Computed values

With PBEsol, we obtain for La2Mn5B4 (Fmmm) a magnetic moment of 0.78 Bohr magnetons per atom.
With r²SCAN, we obtain for the MnCo2Ga8(110) surface (Cmmm) (6.4 Å film) a magnetic moment of 0.32 Bohr magnetons per atom.
Calculations on the Fe3Ge(111) surface (Pm-3m) (8.3 Å film) with LDA yield a magnetic moment of 1.69 Bohr magnetons per atom.
With r²SCAN, we obtain for the FeNiSe4(001) surface (P21/c) (11.5 Å film) (remark: doubtful) a magnetic moment of 0.17 Bohr magnetons per atom.
With PBEsol, we obtain for a (0001)-oriented film of Pt2Cu (about 13 Å thick, with Ni for the outermost Pt) a magnetic moment of 0.21 Bohr magnetons per atom.
Calculations on LaCe5CoSn2 (Amm2) with AM05+SOC yield a magnetic moment of 0.04 Bohr magnetons per atom.
With r²SCAN, we obtain for the MgFe6Ge6(10-11) surface (P6/mmm) (11.3 Å film) a magnetic moment of 1.11 Bohr magnetons per atom.
Calculations on Mg3ZnV2O8 (R-3m) with r²SCAN yield a magnetic moment of 0.14 Bohr magnetons per atom.
With r2SCAN+rVV10, we obtain for the (010) surface of BaMnF4 (Cmc21) (15.1 Å film) (remark: not the ground state) a magnetic moment of 0.83 Bohr magnetons per atom.
With HSE06, we obtain for HfIrCoAl (I-4m2) a magnetic moment of 0.25 Bohr magnetons per atom.
Calculations on YbVO4 (I41/amd) with PBEsol (remark: doubtful) yield a magnetic moment of 0.17 Bohr magnetons per atom.
Calculations on YbCoNiSi2 (F222) with PBEsol yield a magnetic moment of 0.02 Bohr magnetons per atom.
Calculations on the rhombohedral NdOF(0001) surface (R-3m) (6.5 Å film) with LDA (VWN) yield a magnetic moment of 1.00 Bohr magnetons per atom.
Calculations on hcp Ni (P63/mmc) with LDA yield a magnetic moment of 0.57 Bohr magnetons per atom. When Ni (Fm-3m) is measured, the saturation moment per atom is 0.606 μB (extrapolated to 0 K).
With LDA, we obtain for a (010)-oriented film of Ni5Si (about 11 Å thick, with Co for the outermost Ni) a magnetic moment of 0.44 Bohr magnetons per atom.
With TPSS, we obtain for Pt2Co3Ni2Al7 (P2/m) a magnetic moment of 0.20 Bohr magnetons per atom.